Calculated properties

We ran r²SCAN on the fcc Cu(111) / D019 Al3Y(0001) junction (bottom-to-top order, 19:3 surface-cell match, maximum strain 0.5%, 7° twist between close-packed rows of successive crystals) (remark: an idealized interface) and found that its interplanar distance across the Cu/Al3Y interface (Cu lower, Al3Y upper) is 2.21 Å, its nearest-neighbour Cu–Al distance from the lower Cu to the upper Al3Y is 2.42 Å and its nearest-neighbour Cu–Y distance from the lower Cu to the upper Al3Y is 2.71 Å.